Relaxed structures from a DFT study of randomly placed interstitial O atoms in CoSi (P213); 3.1 per 100 lattice sites, begun with parallel moments

They can include metastable forms, forms that only their symmetry keeps from distorting, and reference structures, such as a clean host or a free molecule. Many lattices were held, and may come from another functional. Learned potentials proposed many of the starting structures, and made any amorphous part.

A periodic cell (96 Co, 6 O and 96 Si atoms), relaxed in PBEsol with the lattice free:
198
Lattice="-0.0137 -8.8028 -8.8762 0.0079 -8.8733 8.9465 -13.3045 -0.0044 -0.0162" pbc="T T T"
Co -12.658 -8.166 -8.171
Co -3.76 -8.197 -8.237
Co -8.176 -8.171 -8.146
Co -5.077 -10.374 -7.281
Si -10.367 -8.133 -7.298
Si -5.931 -8.126 -7.34
Si -1.516 -8.103 -7.303
Co -9.481 -10.387 -7.247
Si -8.172 -11.698 -5.963
Co -11.717 -9.471 -5.982
Co -2.854 -9.469 -6.009
Co -7.273 -9.447 -5.991
Si -3.736 -7.336 -6.016
Si -3.744 -11.725 -5.932
Si -12.604 -7.317 -5.942
Si -8.173 -7.294 -5.929
Si -0.695 -5.155 -5.154
Co -5.992 -11.661 -5.078
Co -1.581 -11.678 -5.072
Co -10.489 -11.642 -5.08
Si -9.568 -9.514 -5.101
Si -5.102 -9.498 -5.133
Si -0.691 -9.526 -5.119
Co -10.432 -7.273 -5.062
Co -1.566 -7.267 -5.088
Co -5.988 -7.229 -5.093
Si -9.577 -5.098 -5.096
Si -3.163 -5.912 -3.976
Co -8.368 -12.484 -3.851
Co -12.684 -12.589 -3.785
Co -3.805 -12.623 -3.789
Si -7.388 -10.318 -3.825
Si -2.897 -10.337 -3.751
Co -12.631 -8.239 -3.818
Co -8.233 -8.149 -3.806
Co -3.751 -8.126 -3.798
Co -12.667 -3.76 -3.758
Co -8.261 -3.738 -3.756
Si -11.793 -10.359 -3.725
Si -11.715 -5.934 -3.736
Si -7.359 -5.9 -3.739
Si -5.905 -8.074 -2.97
O -6.416 -14.048 -2.855
Si -1.546 -12.561 -2.906
Si -10.441 -12.533 -2.886
Si -6.051 -12.355 -2.929
Co -5.007 -10.374 -2.91
Co -0.667 -10.407 -2.859
Si -10.357 -8.16 -2.902
Si -1.516 -8.156 -2.923
Co -9.518 -5.956 -2.856
O -2.011 -5.225 -2.89
Si -10.43 -3.67 -2.878
Si -6.027 -3.678 -2.92
Si -1.647 -3.527 -2.887
Co -9.529 -14.774 -2.765
Co -0.664 -14.79 -2.835
Co -9.518 -10.396 -2.817
Co -0.424 -6.16 -2.824
Co -5.109 -5.927 -2.837
Co -7.122 -9.453 -1.806
Co -11.757 -9.506 -1.582
Co -2.901 -9.47 -1.597
Si -8.141 -7.266 -1.566
Co -7.313 -5.018 -1.57
Co -11.76 -13.871 -1.505
Co -2.838 -13.907 -1.516
Si -8.181 -11.829 -1.548
Si -3.771 -11.788 -1.54
Si -12.648 -11.735 -1.499
Si -12.539 -7.374 -1.487
Si -3.765 -7.313 -1.499
Co -11.684 -5.1 -1.541
Si -12.767 -3.148 -1.502
Si -8.191 -2.875 -1.517
Si -3.81 -2.925 -1.522
Si -8.142 -16.133 -1.371
Co -3.036 -5.101 -1.301
Si -12.619 -15.942 -1.202
Co -7.399 -13.958 -1.222
Si -0.731 -9.509 -0.752
Co -5.995 -11.762 -0.676
Co -1.618 -11.722 -0.658
Si -5.133 -9.539 -0.72
Co -10.371 -7.313 -0.659
Co -6.029 -7.249 -0.658
Si -9.547 -5.095 -0.683
Si -5.111 -0.704 -0.698
Co -1.507 -16.181 -0.613
Si -5.082 -14.011 -0.613
Si -9.605 -13.941 -0.573
Si -0.727 -13.901 -0.634
Co -10.458 -11.712 -0.623
Si -9.719 -9.565 -0.616
Co -1.576 -7.285 -0.636
Si -0.687 -5.192 -0.598
Si -5.204 -5.094 -0.641
Co -1.691 -3.017 -0.599
Co -10.412 -2.862 -0.614
Co -6.031 -2.833 -0.626
Si -9.36 -0.751 -0.595
Co -5.954 -16.134 -0.546
Si -0.859 -0.722 -0.497
Co -10.348 -16.081 -0.414
O -8.031 -9.552 -0.203
Si -2.999 -10.365 0.62
Co -12.646 -8.202 0.634
Si -2.889 -14.803 0.725
Co -12.651 -12.585 0.721
Co -8.252 -12.61 0.738
Co -3.805 -12.631 0.673
Si -11.781 -10.351 0.694
Co -3.837 -8.2 0.652
Si -11.755 -5.944 0.699
Si -7.323 -5.865 0.725
Co -12.644 -3.79 0.678
Co -8.217 -3.761 0.665
Co -3.833 -3.784 0.705
Si -2.94 -1.582 0.722
Si -7.299 -1.52 0.745
Si -11.742 -14.753 0.827
Si -7.355 -14.821 0.841
Co -8.183 -7.93 0.77
Si -2.945 -5.981 0.764
Si -11.732 -1.548 0.809
Si -7.35 -10.587 0.982
Co -0.805 -10.392 1.31
Si -5.957 -12.633 1.547
Co -5.162 -10.409 1.534
Si -1.562 -8.163 1.483
Si -10.323 -8.094 1.506
Si -5.977 -8.12 1.543
Si -10.389 -3.721 1.531
Co -5.054 -14.846 1.64
Co -0.633 -14.837 1.614
Si -10.436 -12.57 1.608
Si -1.548 -12.579 1.553
Co -5.097 -5.98 1.598
Co -0.65 -5.999 1.591
Co -9.528 -5.935 1.601
Si -1.526 -3.763 1.565
Si -5.96 -3.713 1.551
Co -0.655 -1.597 1.597
Co -9.515 -14.814 1.712
Co -9.617 -10.489 1.731
Co -2.966 -9.534 2.788
Si -12.571 -7.274 2.848
Co -7.331 -13.904 2.943
Co -2.892 -13.931 2.875
Si -3.813 -11.759 2.902
O -13.08 -10.281 2.883
Co -7.329 -9.447 2.929
Co -11.512 -9.284 2.876
Si -3.774 -7.348 2.918
Co -11.736 -5.064 2.862
Co -2.849 -5.084 2.885
Co -7.286 -5.038 2.903
Si -12.617 -2.922 2.928
Co -11.732 -13.963 2.973
Si -12.728 -11.968 3.001
Si -8.251 -11.776 3.037
Si -8.17 -7.289 2.954
Co -1.612 -7.275 3.718
Si -9.616 -5.063 3.74
Si -5.08 -5.144 3.722
Si -5.211 -13.917 3.764
Co -6.083 -11.667 3.805
Si -9.524 -9.515 3.844
Si -5.165 -9.549 3.755
Si -1.025 -9.508 3.816
Co -5.982 -7.283 3.825
Si -0.687 -5.132 3.76
Co -1.714 -11.878 3.863
Co -10.471 -11.756 3.867
Co -10.409 -7.218 3.901
Co -12.816 -8.18 4.842
Si -7.569 -5.936 4.972
Co -3.98 -12.55 5.07
Si -3.023 -10.413 5.126
Si -11.739 -10.346 5.086
Co -3.763 -8.267 5.062
Si -2.835 -5.957 5.139
Si -11.803 -5.893 5.142
Si -7.359 -10.357 5.211
Co -8.151 -8.146 5.176
Co -0.768 -10.364 5.774
Co -9.556 -10.376 6.049
Si -5.923 -8.187 6.006
Si -1.544 -8.145 5.971
Co -5.121 -10.419 6.082
Si -10.22 -8.121 6.111
Co -4.826 -6.205 6.067
O -11.963 -8.172 6.471
Co -2.835 -9.576 7.345
O -12.98 -10.297 7.351
Co -7.269 -9.504 7.385
Si -3.659 -7.427 7.442
Co -11.36 -9.457 7.714

A periodic cell (96 Co, 6 O and 96 Si atoms, net moment 0.2 μB), relaxed in PBEsol with the lattice free:
198
Lattice="4.4546 -8.8204 4.4368 13.3544 4.424 0.0368 0.0335 4.434 13.324" pbc="T T T"
Co 5.099 0.631 0.617
Si 10.442 2.872 0.691
Si 7.431 0.649 1.495
Si 2.879 0.693 1.46
Si 11.829 0.679 1.531
Co 8.22 2.909 1.535
Co 3.814 -1.559 1.554
Co 12.773 2.815 1.581
Si 5.371 1.536 2.677
Si 9.521 -2.962 2.834
Co 6.16 -0.753 2.781
Co 10.649 3.668 2.792
Si 5.183 -2.92 2.885
Co 10.445 -0.66 2.927
Co 1.615 -0.635 2.853
Co 15.115 -0.523 2.866
Si 9.629 1.512 2.896
O 13.439 -1.42 3.021
Si 14.096 1.538 2.965
Co 11.754 -2.913 3.362
Si 8.128 -5.156 3.69
Si 3.815 -5.116 3.741
Si 3.86 -0.867 3.705
O 4.225 0.821 3.74
Si 8.289 3.553 3.686
Co 2.901 -2.862 3.818
Co 7.316 -2.848 3.768
Co 16.228 -2.836 3.821
Si 8.248 -0.72 3.759
Co 7.326 1.491 3.788
Co 11.823 1.559 3.79
Co 2.646 1.762 3.798
Si 12.727 3.721 3.772
Si 12.43 -0.558 4.109
Co 5.109 -8.187 5.055
Si 5.961 -5.93 5.137
Si 10.404 -5.916 5.08
Co 9.299 -3.946 5.069
Co 5.089 -3.763 5.083
Co 14.046 -3.751 5.09
O 10.887 -2.992 5.062
Si 1.579 -1.469 5.132
Si 5.988 -1.503 5.114
Co 0.68 0.648 5.105
Si 5.941 2.929 5.121
Si 10.521 2.97 5.1
Si 14.966 -1.402 5.168
Si 10.434 -1.331 5.22
Co 14.064 0.716 5.155
Co 9.574 0.779 5.165
Co 5.218 0.668 5.341
Co 8.146 2.966 5.769
Si 16.357 -3.759 5.946
Co 3.807 -5.979 6.007
Co 8.186 -6.006 6.024
Si 2.951 -3.698 5.984
Si 7.286 -3.701 5.969
Co 8.249 -1.576 5.973
Co 3.8 -1.503 5.971
Si 2.894 0.739 6.015
Si 7.391 0.754 6.016
Co 3.768 2.87 6.037
Co 12.781 2.879 6.044
Si 11.964 5.186 6.026
Si 12.011 -3.659 6.147
Si 11.812 0.839 6.108
Co 12.827 -1.397 6.163
Si 14.371 -2.818 7.174
Si 5.104 -7.319 7.332
Co 10.449 -5.064 7.292
Co 5.973 -4.998 7.276
Co 5.997 -0.678 7.323
Co 1.61 -0.621 7.334
Co 5.991 3.804 7.316
Si 5.12 -2.869 7.358
Si 9.479 -2.899 7.435
Co 10.384 -0.638 7.373
Co 14.988 -0.614 7.408
Si 5.076 1.542 7.406
Si 14.096 1.546 7.407
Si 0.733 1.551 7.396
O 9.175 3.076 7.387
Co 10.789 3.968 7.39
Si 9.504 1.392 7.454
Si 8.12 -0.628 8.033
Si 3.774 -5.079 8.193
Si 8.172 -5.062 8.162
O 13.205 -3.576 8.21
Co 2.894 -2.828 8.232
Co 11.584 -2.659 8.244
Si 3.754 -0.679 8.193
Co 7.118 1.639 8.222
Si 3.732 3.745 8.213
Co 7.283 -2.814 8.257
Co 16.294 -2.837 8.298
Si 12.668 -0.612 8.275
Co 2.875 1.59 8.277
Co 11.856 1.631 8.272
Si 12.8 3.748 8.26
Co 11.868 6.058 8.34
Si 7.992 3.78 8.428
Co 5.084 -3.745 9.538
Si 5.939 -5.863 9.63
Co 9.514 -3.778 9.552
Si 5.917 -1.541 9.619
Co 5.055 0.633 9.576
Co 14.059 0.686 9.588
Co 9.861 0.81 9.615
Si 1.542 2.919 9.607
Si 5.88 2.932 9.594
Si 14.934 2.93 9.634
Co 9.607 5.095 9.588
Co 14.055 5.094 9.603
Si 10.438 -1.497 9.705
Si 14.937 -1.48 9.665
O 8.228 -0.18 9.705
Si 10.577 2.988 9.67
Co 14.193 -3.715 9.823
Si 7.344 -3.755 10.413
Si 11.802 -3.675 10.442
Si 2.927 0.707 10.427
Co 3.796 -1.561 10.478
Co 12.736 -1.541 10.513
Co 17.195 -1.493 10.521
Si 11.932 0.738 10.469
Si 16.293 0.725 10.453
Si 7.149 0.928 10.454
Co 3.788 2.87 10.486
Co 8.313 2.884 10.487
Co 12.799 2.896 10.519
Si 11.885 5.15 10.456
Si 7.403 5.152 10.482
Co 12.753 7.299 10.515
Co 8.256 -1.754 10.673
Co 6.032 -5.032 11.783
Si 5.161 -2.884 11.819
Co 6.025 -0.64 11.771
Co 10.544 -0.639 11.806
Co 14.969 -0.596 11.817
Si 5.109 1.534 11.842
Si 9.666 1.545 11.812
Si 14.109 1.554 11.85
Co 1.602 3.782 11.766
Co 6.052 3.775 11.752
Co 10.519 3.824 11.79
Co 14.98 3.807 11.796
Si 9.639 5.952 11.83
Si 14.092 5.957 11.847
Si 9.642 -2.919 11.876
Si 14.135 -2.822 11.907
Si 3.782 -0.683 12.632
Co 7.357 1.565 12.636
Si 3.766 3.744 12.627
Si 8.245 3.74 12.632
Si 12.692 3.774 12.617
Co 7.296 -2.866 12.733
Co 11.831 -2.845 12.713
Si 8.192 -0.694 12.662
Si 12.726 -0.676 12.657
Si 17.141 -0.638 12.685
Co 2.893 1.584 12.681
Co 11.819 1.574 12.677
Co 16.276 1.585 12.714
Co 7.361 5.988 12.689
Co 11.831 5.994 12.709
Si 12.712 8.14 12.658
Co 9.556 0.637 13.929
Co 5.128 -3.758 13.983
Co 9.563 -3.749 14.01
Si 5.992 -1.505 14.02
Si 10.437 -1.527 14.021
Co 5.137 0.664 13.957
Co 14.091 0.691 14.018
Si 1.578 2.911 14.022
Si 6.021 2.9 13.98
Si 10.44 2.922 13.998
Si 14.964 2.935 14.021
Co 9.594 5.093 13.99
Co 14.048 5.057 13.997
Si 14.94 -1.483 14.065
Si 11.845 0.604 14.711
Co 12.628 2.872 14.693
Si 3.005 0.735 14.811
Si 7.391 0.7 14.823
Co 8.307 2.842 14.84
Si 7.386 -3.711 14.86
Co 3.856 -1.558 14.885
Co 8.263 -1.561 14.882
Co 12.752 -1.56 14.897
Si 16.337 0.723 14.887
Si 5.171 -2.889 16.226
Si 9.617 -2.886 16.239
Co 10.467 -0.666 16.151
Co 15.005 -0.673 16.226
Co 6.045 -0.638 16.168
Si 14.155 1.386 16.223
Si 12.672 -0.651 17.028
Co 7.324 -2.842 17.089

A periodic cell (96 Co, 6 O and 96 Si atoms, net moment 0.8 μB), relaxed in PBEsol with the lattice free:
198
Lattice="-0.0031 -8.8486 -8.8724 0.0217 -8.8583 8.882 -13.3274 -4.4129 -0.0162" pbc="T T T"
Co -12.686 -12.586 -8.211
Si -2.861 -10.331 -8.104
Si -10.417 -12.571 -7.337
Co -9.54 -10.449 -7.263
Co -5.056 -10.435 -7.274
Co -0.634 -10.377 -7.26
Si -1.504 -8.134 -7.326
Co -11.778 -13.883 -6.026
Si -12.628 -11.731 -5.959
Co -7.26 -9.538 -5.983
Co -2.858 -9.492 -5.985
Si -3.727 -7.345 -5.965
Co -7.316 -13.945 -5.921
Si -8.185 -11.782 -5.936
Si -3.736 -11.754 -5.942
Si -5.087 -13.957 -5.161
Si -9.618 -13.977 -5.128
Co -10.458 -11.707 -5.072
Co -6.007 -11.731 -5.07
Co -1.582 -11.698 -5.072
Si -9.503 -9.6 -5.119
Si -5.115 -9.569 -5.119
Si -0.702 -9.533 -5.117
Co -5.977 -7.325 -5.074
Co -1.566 -7.311 -5.09
Co -12.735 -17.033 -3.803
Si -11.853 -14.763 -3.771
Co -12.703 -12.598 -3.799
Co -8.249 -12.645 -3.772
Co -3.774 -12.63 -3.789
Co -3.773 -8.233 -3.805
Si -2.936 -6.006 -3.779
Si -2.887 -14.771 -3.736
Si -7.155 -14.622 -3.715
Si -11.797 -10.395 -3.733
Si -7.336 -10.385 -3.739
Si -2.902 -10.381 -3.744
Co -12.682 -8.321 -3.724
Co -8.173 -8.2 -3.725
Si -10.519 -17.014 -2.968
O -8.075 -15.909 -2.993
Si -10.45 -8.162 -2.956
Co -9.725 -14.778 -2.917
Co -5.026 -14.781 -2.861
Si -10.441 -12.57 -2.935
Si -1.531 -12.57 -2.901
Si -5.927 -12.54 -2.884
Co -9.513 -10.415 -2.863
Co -5.052 -10.431 -2.875
Co -0.642 -10.426 -2.863
Si -5.915 -8.17 -2.909
Si -1.525 -8.174 -2.919
Co -5.059 -5.99 -2.888
Co -0.715 -5.986 -2.851
Co -0.666 -14.824 -2.831
Si -1.342 -3.692 -2.808
O -3.022 -3.737 -2.442
Co -7.283 -4.841 -1.717
Co -11.778 -13.916 -1.571
Co -2.835 -13.916 -1.559
Si -12.648 -11.742 -1.564
Si -8.173 -11.745 -1.552
Co -11.755 -9.494 -1.584
Co -7.271 -9.508 -1.588
Co -2.824 -9.534 -1.588
Si -8.424 -7.547 -1.582
Co -11.779 -18.316 -1.523
Si -12.633 -16.162 -1.522
Si -3.663 -16.157 -1.498
Co -7.224 -13.824 -1.476
Si -3.71 -11.763 -1.53
Si -3.703 -7.421 -1.544
Si -12.626 -7.303 -1.502
Co -2.867 -5.34 -1.445
Si -8.156 -16.109 -1.274
Si -3.713 -2.673 -1.275
Co -7.396 -18.351 -1.203
O -7.366 -6.428 -0.815
Co -5.931 -16.178 -0.665
Co -10.429 -16.148 -0.679
Si -9.576 -13.974 -0.749
Si -5.078 -13.977 -0.685
Si -0.675 -13.956 -0.66
Co -10.485 -11.707 -0.729
Si -9.624 -9.577 -0.697
Si -5.059 -9.597 -0.716
Si -0.686 -9.562 -0.707
Co -5.765 -7.431 -0.669
Co -10.468 -7.239 -0.685
Si -5.075 -5.11 -0.717
Si -0.697 -5.109 -0.684
Si -9.64 -5.035 -0.718
Co -10.494 -20.535 -0.608
Si -9.613 -18.373 -0.625
Si -5.096 -18.357 -0.619
Co -1.536 -16.116 -0.615
Co -5.965 -11.705 -0.645
Co -1.551 -11.718 -0.64
Co -1.543 -7.306 -0.643
Co -5.913 -2.825 -0.621
Co -1.457 -2.78 -0.515
Co -12.737 -12.6 0.575
Co -8.22 -12.643 0.569
Co -3.74 -12.641 0.624
Si -11.856 -10.365 0.641
Si -7.342 -10.362 0.592
Co -12.692 -8.18 0.631
Si -11.789 -19.207 0.734
Co -3.729 -17.051 0.671
Co -12.634 -17.025 0.674
Si -11.798 -14.785 0.655
Si -7.293 -14.804 0.686
Si -2.87 -14.803 0.705
Si -2.884 -10.375 0.675
Co -8.323 -8.318 0.722
Co -3.764 -8.241 0.681
Si -2.932 -6.001 0.735
Si -11.819 -5.911 0.7
Co -8.226 -3.813 0.674
Co -3.768 -3.794 0.685
Si -7.338 -19.283 0.803
Co -8.217 -17.05 0.762
Si -7.382 -5.995 0.87
Si -10.416 -12.557 1.356
Si -10.376 -17.013 1.54
Si -5.915 -17.041 1.543
Co -5.028 -14.898 1.525
Co -9.5 -14.841 1.54
Si -5.88 -12.635 1.467
Si -1.536 -12.597 1.494
Co -9.597 -10.459 1.467
Co -5.051 -10.447 1.524
Si -5.957 -8.173 1.508
Si -1.526 -8.16 1.507
Si -10.48 -8.119 1.475
Co -5.145 -5.976 1.534
Si -5.97 -3.746 1.523
Co -0.618 -14.827 1.607
Co -0.642 -10.425 1.566
Co -9.557 -5.963 1.556
Co -0.691 -5.982 1.554
Si -1.517 -3.723 1.553
Co -11.746 -13.683 2.644
Si -7.963 -11.773 2.591
Co -7.158 -14.032 2.794
Co -2.82 -13.954 2.847
Si -3.7 -11.753 2.827
Co -7.29 -9.572 2.755
Co -2.853 -9.487 2.827
Co -11.895 -9.443 2.771
Si -8.207 -7.347 2.849
Co -11.7 -18.356 2.892
Si -12.822 -16.4 2.889
Si -8.079 -16.238 2.912
Si -12.75 -11.7 2.886
Si -12.69 -7.299 2.899
Si -3.746 -7.324 2.886
Co -2.874 -5.075 2.857
Si -9.794 -9.562 3.512
O -11.77 -15.248 3.626
Si -9.384 -14.126 3.67
Si -5.109 -14.049 3.682
O -9.112 -12.404 3.718
Co -6.015 -11.691 3.736
Si -5.089 -9.55 3.659
Si -0.727 -9.495 3.707
Co -10.578 -7.237 3.718
Si -0.736 -5.097 3.743
Co -10.174 -16.311 3.779
Si -0.729 -14.014 3.809
Co -1.567 -11.713 3.795
Co -10.743 -11.524 3.787
Co -5.958 -7.284 3.757
Co -1.594 -7.257 3.783
Co -8.544 -8.41 4.715
Co -3.91 -12.653 4.837
Si -7.612 -10.404 4.863
Co -3.713 -8.189 5.041
Si -7.316 -14.771 5.107
Co -12.715 -12.634 5.09
Si -2.845 -10.303 5.081
Si -11.887 -10.308 5.181
Si -11.798 -14.779 5.292
Co -8.125 -12.497 5.33
Co -9.569 -14.743 5.922
Si -5.872 -12.485 5.94
O -6.649 -9.468 5.931
Si -10.481 -12.533 5.98
Co -4.888 -10.413 6.012
Co -0.628 -10.393 6.015
Si -1.502 -8.13 5.971
Si -5.698 -8.048 5.979
Co -9.614 -10.406 6.094
Co -2.797 -9.453 7.34
Co -11.777 -13.881 7.363
Si -12.635 -11.719 7.368
Si -8.192 -11.647 7.468
Si -0.66 -9.507 8.216
